Computed values

Crystal	Symmetry	Case	Theory	Remark	Result	expt.
beta-Nb2C	P-31m, No. 162	sheared by +3.38% between the [11-20] and [1-100] axes	PBEsol	-	calculated energy band gap 0.00 eV	unstrained NbC0.5 (alloy, orthorhombic): band gap = 0 eV (a metal, no gap)
Ga2Ho	Fd-3m, No. 227	-	WC	-	magnetic moment per atom 1.18 Bohr magnetons per atom	-
Bi2Ca2O7	C2/m, No. 12	-	PBEsol	doubtful	reciprocal of the direction-averaged inverse hole effective mass 2.594 m_0	-
Ag2Mn	C2/m, No. 12	-	r2SCAN	-	mass per unit volume 8.896 g/cc; average nearest-neighbor distance 2.847 angstrom; lattice parameter along the a axis 9.123 angstrom; b 4.014 angstrom; c-axis length 5.794 angstrom; conventional-cell β 107.7 deg	-
In3S4	C2/m	-	PBEsol	-	electronic density of states near the Fermi level (within about 0.2 eV) 0.176 states/eV per atom; modulus of rigidity (Hill average) 23.92 GPa; aggregate Young's modulus Y (VRH) 62.49 GPa; ΔE (vs. Fd-3m phase) -2.21 meV/atom; Voigt-Reuss-Hill Poisson ratio ν_VRH 0.306; longitudinal sound velocity vl (polycrystalline) 4.164 km s⁻¹	-
AuLa3N3	P4/mmm, No. 123	-	HSE06	-	calculated energy band gap 0.00 eV	-
RuAgF6	P-31c	at 20 GPa	HSE06	-	magnetic moment per atom 0.38 Bohr magnetons per atom	-
CaZrO3	Amm2	on the lattice of PbZrO3	HSE06	-	calculated Eg (direct) 5.567 eV; median energy of optical transitions 10.01 eV	-
EuCsTe2	P6_3/mmc, No. 194	+2.4% strain along the [0001] axis, no transverse cell relaxation	PBEsol	-	average nearest-neighbor distance 3.328 angstrom; shortest Cs–neighbor distance in the first coordination shell 3.820 angstrom; distance from Cs to its farthest first-shell neighbor 3.820 angstrom	-
Hg2U	P6/mmm, No. 191	-	PBEsol	-	electronic density of states near the Fermi level (within about 0.2 eV) 1.468 states/eV per atom; mean Fermi speed 1.948 10⁵ m/s; spin polarization near the Fermi level 62.31 %; highest spin magnetic moment among all atomic sites 2.860 Bohr magnetons	-
Al2ZnMg3P2N8	P1, No. 1	-	PET-OMat-S (machine-learned potential)	-	modulus of rigidity (Hill average) 91.75 GPa; aggregate Young's modulus Y (VRH) 231.7 GPa; Voigt-Reuss-Hill Poisson ratio ν_VRH 0.263; longitudinal sound velocity vl (polycrystalline) 9.044 km s⁻¹; polycrystalline transverse sound velocity 5.132 km s⁻¹; Debye temperature ΘD from the average sound velocity 765.9 K	-
PtFr2H4	I4/mmm, No. 139	-	M06-SX	-	cell volume per atom 25.5 Å³ per atom	-
SnGe4Si7	P3m1, No. 156	biaxially strained by -1.5% in the (0001) plane	vdW-DF2	-	calculated energy band gap 0.00 eV	-
Np2KTe6	Immm, No. 71	biaxially strained by +3% in the (001) plane	vdW-DF2	doubtful: the k-mesh, or the interpolation on it, may be too coarse	magnetic moment per atom 0.72 Bohr magnetons per atom	-
GaNiPtPd	P4/nmm, No. 129	-	HISS	-	calculated energy band gap 0.00 eV	-
C8H26Al2N4	P-1, No. 2	-	rVV10	doubtful: the cell isn't fully relaxed	electron effective mass m* 1.15 m_0	-
VTiB2	P2_1/c, No. 14	-	PBEsol	-	electronic density of states near the Fermi level (within about 0.4 eV) 0.428 states/eV per atom	-
Ta2BaAs2O11	R-3m, No. 166	sheared by +4.5% between the [1-100] and [11-20] axes	PBEsol	-	electron effective mass m* 0.60 m_0	-
Al8IrCu3	Pm-3m, No. 221	-	r²SCAN+SOC	-	electronic density of states near the Fermi level (within about 0.4 eV) 0.382 states/eV per atom	-
Ta2AsP	Imm2, No. 44	17% unlike-species pairs, Imm2 ordering	PBEsol	-	cell volume per atom 16.3 Å³ per atom	-
TiWAl10	P312	+1.5% biaxial strain in the (0001) plane, other dimensions held	rVV10	doubtful	highest spin magnetic moment among all atomic sites 0.062 Bohr magnetons	-
Li2CaAg2As2	R-3m	+0.75% uniaxial strain along [0001]	PBEsol	-	calculated energy band gap 0.00 eV	-
Ca3SiO5	I4/mcm, No. 140	-	PBEsol	doubtful	reciprocal of the direction-averaged inverse hole effective mass 1.232 m_0	-
rhombohedral NbKO3	-	-	PBEsol	-	calculated energy band gap 2.15 eV	-